First-principles data

Q: What does r2SCAN+SOC give for a neutral Sb-site vacancy (V_Sb) (site 3 of 3) in orthorhombic AsIn6P2Sb3 [Pmm2, #25] (supercell size: 24 atoms, reference: pure elements) (remark: doubtful: it includes the strain energy of another functional's geometry)?
A: The ΔEf is 2.28 eV.

Q: What does OFR2 give for a neutral Ni interstitial in NiCr2S4 [Fd-3m] (28-atom cell, from the pure elements) (remark: doubtful: it includes the strain energy of another functional's geometry)?
A: The ΔEf is 1.45 eV.

Task: estimate the mBEEF result for a neutral Se-site vacancy (V_Se) in rhombohedral AsScSeY [R3m, #160] (supercell size: 52 atoms, reference: pure elements) (remark: doubtful: it includes the strain energy of another functional's geometry).
Answer: ΔEf 4.45 eV

Task: estimate the r2SCAN+rVV10 result for a neutral Bi-site vacancy (V_Bi) (next to 1 Se and 5 Te) in triclinic Bi3Sb3Se2Te7 [P1, #1] (supercell size: 30 atoms, reference: pure elements).
Answer: ΔEf 2.01 eV

Q: What does PBEsol give for a neutral Ni vacancy in ScNiGa5 [P4/mmm] (28-atom cell, from the pure elements)?
A: The ΔEf is 1.58 eV.

Task: estimate the r2SCAN+D3(BJ)-ATM+SOC result for a neutral Sr-on-In antisite (Sr_In) (site 3 of 4) in tetragonal In9Mg2Sr [P4/mmm, #123] (supercell size: 24 atoms, reference: pure elements).
Answer: ΔEf -0.54 eV

Task: estimate the r2SCAN result for a neutral N interstitial (N_i) in tetragonal AlNiRh2 [P4/mmm, #123] (supercell size: 32 atoms, reference: pure elements).
Answer: ΔEf 1.46 eV

Q: What does AM05 give for a neutral Sn-on-Hf antisite in HfSnO4 [P-421m] (24-atom cell, from the pure elements) (remark: doubtful: it includes the strain energy of another functional's geometry)?
A: The ΔEf is 5.33 eV.